Q: What does r2SCAN+rVV10 give for Br3 Cl4 Nb3 S1 in P3m1?
A: The minimum niobium–sulfur bond distance d_min is 2.39 angstrom, the minimum niobium–bromine bond distance d_min is 2.54 angstrom and the minimum niobium–chlorine bond distance d_min is 2.56 angstrom.